Compound  Functional  Remark  Defect formation energy at the boundary minus that of the same defect in bulk NiSi [eV]
diffusion of the pair of substitutional Ti and a vacancy on Ni sites along the (110) twin boundary in MnP-type NiSi  DFT-r2SCAN  not checked against measurements  -1.34